We ran HISS on substitutional N on the O site in amorphous In-Ga-O (In:Ga = 1:2) (O site, originally CN = 3 with r(O–Ga) = 1.86, 1.87, 2.06 Å, EC − EF = 0, w.r.t. ½N₂ and ½O₂) (remark: a learned potential made the glass; not checked against measurements, and a related check on crystals missed; a single hole may be bound too weakly; one site in one model) and found that its E_f (q = 0) is 4.74 eV.